Computed values

Hf<sub>3</sub>NbFe<sub>8</sub> [P3m1] was studied in SCAN, where its electronic density of states near the Fermi level (within about 0.4 eV) equals 0.664 states/eV per atom, its spin polarisation of the electronic states near the Fermi level equals -7.31 % and its largest on-site spin moment equals 2.397 μB.